r2SCAN+U+rVV10 gives VRbI₃ (space group P6₃cm) a distance between the nearest vanadium and iodine atoms of 2.85 Å and a distance between the nearest rubidium and iodine atoms of 3.68 Å. r2SCAN+rVV10 gives PbBaRb₂Sb₂ (space group Pmc2₁) a distance between the nearest lead and antimony atoms of 2.98 Å, a distance between the nearest barium and antimony atoms of 3.42 Å and a distance between the nearest rubidium and antimony atoms of 3.63 Å. r²SCAN predicts that Cu₂NdNaF₈ (space group I422) has a distance between the nearest copper and fluorine atoms of 1.89 Å, a distance between the nearest neodymium and fluorine atoms of 2.37 Å and a distance between the nearest sodium and fluorine atoms of 2.41 Å. r2SCAN+U predicts that TlNiTeO6 (space group P42nm) has a distance between the nearest tellurium and oxygen atoms of 1.91 Å, a distance between the nearest nickel and oxygen atoms of 1.95 Å and a distance between the nearest thallium and oxygen atoms of 2.18 Å. r2SCAN+rVV10 predicts that Sr2IrSi (space group R3m) has a distance between the nearest iridium and silicon atoms of 2.39 Å, a distance between the nearest strontium and iridium atoms of 3.22 Å and a distance between the nearest strontium and silicon atoms of 3.22 Å. r²SCAN gives SnIn₈Mg₂ (space group C2/m) a nearest-neighbour In–In distance of 2.96 Å, a distance between the nearest magnesium and indium atoms of 3.01 Å and a distance between the nearest indium and tin atoms of 3.05 Å. r2SCAN+rVV10 predicts that In₂TlCsBr₈ (space group I4̄) has a distance between the nearest indium and bromine atoms of 2.53 Å, a distance between the nearest thallium and bromine atoms of 3.40 Å and a distance between the nearest cesium and bromine atoms of 3.54 Å. r²SCAN predicts that Mg6Rh2Ir (space group P-3m1) has a distance between the nearest magnesium and iridium atoms of 2.54 Å and a distance between the nearest magnesium and rhodium atoms of 2.64 Å. r²SCAN predicts that IrFeNb₆ (space group Pm3̄) has a nearest-neighbour Nb–Nb distance of 2.56 Å, a distance between the nearest niobium and iron atoms of 2.87 Å and a distance between the nearest niobium and iridium atoms of 2.87 Å. r²SCAN gives NpTlGeO₅ (space group C2/c) a distance between the nearest germanium and oxygen atoms of 1.77 Å, a distance between the nearest neptunium and oxygen atoms of 2.07 Å and a distance between the nearest thallium and oxygen atoms of 2.68 Å. r²SCAN gives In₃Rh₂ (space group Immm) a distance between the nearest rhodium and indium atoms of 2.63 Å. r²SCAN predicts that Ba2IrCuGa6 (space group R-3m) has a distance between the nearest iridium and gallium atoms of 2.47 Å, a distance between the nearest copper and gallium atoms of 2.52 Å and a distance between the nearest barium and gallium atoms of 3.52 Å. r²SCAN predicts that Fr₃NaO₈ (space group I4̄2m) has a nearest-neighbour O–O distance of 1.33 Å, a distance between the nearest sodium and oxygen atoms of 2.30 Å and a distance between the nearest francium and oxygen atoms of 3.11 Å. r²SCAN predicts that Zn₉Pt₂Ba₃ (space group Immm) has a distance between the nearest platinum and zinc atoms of 2.53 Å, a nearest-neighbour Zn–Zn distance of 2.60 Å and a distance between the nearest barium and zinc atoms of 3.31 Å. r²SCAN predicts that CrYLaN₄ (space group P2₁/m) has a distance between the nearest chromium and nitrogen atoms of 1.69 Å, a distance between the nearest yttrium and nitrogen atoms of 2.35 Å and a distance between the nearest lanthanum and nitrogen atoms of 2.55 Å. r²SCAN predicts that TbAuGe (space group P63mc) has a distance between the nearest gold and germanium atoms of 2.62 Å and a distance between the nearest terbium and germanium atoms of 2.99 Å.